{"compound": "W2RuPt3Ni2", "space_group": "Fmmm", "method": "PET-OMat-S (machine-learned potential)", "enthalpy of formation [eV atom⁻¹]": -0.07}
{"compound": "orthorhombic TaNbWSi6", "space_group": "Fmm2, no. 42", "method": "PET-MAD-S 1.6 (machine-learned potential)", "enthalpy of formation [eV atom⁻¹]": -0.37}
{"compound": "orthorhombic Cs2Y2MgZnSe6", "space_group": "Amm2, no. 38", "method": "DFT (LDA)", "computed energy band gap [eV]": 2.27}
{"compound": "rhombohedral K2RbBiF6", "space_group": "R3, no. 146", "method": "vdW-DF-cx", "Debye temperature derived from elastic moduli [K]": 196.4}
{"compound": "BaLa2Ru", "space_group": "R3m", "method": "DFT-HSE06", "volume per atom [Å³ per atom]": 39.5}
{"compound": "monoclinic LaCuGa", "space_group": "C2/m, no. 12", "method": "DFT-PBEsol", "remark": "without LO-TO splitting", "top zone-centre optical mode [cm-1]": 199}
{"compound": "orthorhombic TaZrMo2P4", "space_group": "Amm2, no. 38", "method": "DFT-r2SCAN", "density of states within about 0.2 eV of the Fermi energy [states/eV per atom]": 0.300}
{"compound": "tetragonal ZrW3Ge2", "space_group": "I4mm, no. 107", "method": "PET-MAD-S 1.6 (machine-learned potential)", "remark": "doubtful: it relaxed to a cell whose proportions differ from the given one's by over 8%", "softest optical mode frequency at q = 0 (negative if unstable) [cm-1]": 71.05}
{"compound": "Ca3CdO4", "space_group": "Pmmm", "system": "-1.5% biaxial strain in the (001) plane", "method": "r2SCAN+D3(BJ)-ATM", "remark": "without LO-TO splitting", "top zone-centre optical mode [cm-1]": 474}
{"compound": "tetragonal TaNbMo", "space_group": "I4/mmm, no. 139", "method": "SevenNet-0 (machine-learned potential)", "G_Hill [GPa]": 23.19, "E_VRH [GPa]": 67.14, "highest Γ-point phonon frequency of the simulation cell [cm-1]": 165.3, "enthalpy of mixing ΔH_mix from the P4/mmm end members TaMo2 and TaNb2 [meV/atom]": -50.30, "νH": 0.448, "longitudinal wave speed cL in a polycrystal [km s⁻¹]": 4.578}
{"compound": "CsRbTe", "space_group": "P4/nmm", "system": "-3% biaxial strain in the (001) plane", "method": "DFT-PBEsol", "static dielectric constant": 5.9}
{"compound": "tetragonal Cs2TeI4", "space_group": "I4/mmm, no. 139", "method": "DFT-PBEsol", "static dielectric constant": 7.2}